DFT results

KNa2CuO2 (potassium sodium copper oxide) (I4/mmm) by LAK (remark: doubtful: it includes the strain energy of another functional's geometry) → formation energy -1.33 eV/atom
SnPbGe7Si (Cm) by BEEF-vdW → formation energy 0.11 eV/atom